First-principles data

detailed balance with unit sticking on RPBE//rev-vdW-DF2 gives atomic Cl surface species on the Al-terminated (100) face of NiAl (remark: the same calculation in rev-vdW-DF2 missed its lab check on binding energies) a log10 k<sub>des</sub>(200 °C) in s⁻¹ of -26.7, a log10 k<sub>des</sub>(300 °C) in s⁻¹ of -19.6 and a log10 k<sub>des</sub>(400 °C) in s⁻¹ of -14.6.

detailed balance with unit sticking on RPBE//rev-vdW-DF2 predicts that AlH2(Me-amd) adsorbed on Al-terminated Ni2Al3(10-11) (Me-amd: N,N'-dimethylacetamidinate) (remark: the same calculation in rev-vdW-DF2 missed its lab check on binding energies) has a log10 k<sub>des</sub>(200 °C) in s⁻¹ of 8.5, a log10 k<sub>des</sub>(300 °C) in s⁻¹ of 10.7 and a log10 k<sub>des</sub>(400 °C) in s⁻¹ of 12.2.

detailed balance with unit sticking on RPBE//rev-vdW-DF2 predicts that CH<sub>2</sub>CHCHCCH<sub>2</sub> on the Al/Cu-terminated η2-CuAl(001) surface, with a the longest and b the shortest cell axis (remark: the same calculation in rev-vdW-DF2 missed its lab check on binding energies) has a log10 k<sub>des</sub>(200 °C) in s⁻¹ of 4.9, a log10 k<sub>des</sub>(300 °C) in s⁻¹ of 7.4 and a log10 k<sub>des</sub>(400 °C) in s⁻¹ of 9.1.

detailed balance with unit sticking on optB88-vdW//rev-vdW-DF2 gives Al(N(CH3)2)2Cp adsorbed on Al-terminated D023-ZrAl3(110) (remark: the same calculation in rev-vdW-DF2 missed its lab check on binding energies) a log10 k<sub>des</sub>(200 °C) in s⁻¹ of -10.8, a log10 k<sub>des</sub>(300 °C) in s⁻¹ of -5.3 and a log10 k<sub>des</sub>(400 °C) in s⁻¹ of -1.5.